DFT results

At the r2SCAN+rVV10 level, the reaction Hf(OiPr)4 → Hf(OiPr)3* + OiPr* (Hf(OiPr)4 = tetraisopropoxohafnium) on clean Pt(111) surface (1.67 nm² of surface per supercell) (remark: the saddle may be that of another motion) shows a Hf–O separation at the saddle point for the bond that breaks of 3.16 angstrom and a lower bound on the magnitude of the imaginary vibrational frequency at the transition state of 26 1/cm.
According to r2SCAN+rVV10, the reaction Hf(OtBu)4 → Hf(OtBu)3* + OtBu* (Hf(OtBu)4 = tetrakis(tert-butoxo)hafnium) on bare (100) face of TiN (1.78 nm² of surface per supercell) (remark: crowded by its periodic images) has a Hf–O separation at the saddle point for the bond that breaks of 3.47 angstrom, a lower bound on the magnitude of the imaginary vibrational frequency at the transition state of 102 1/cm and a zero-point correction to the TS energy referenced to the separated reactants of 0.03 eV.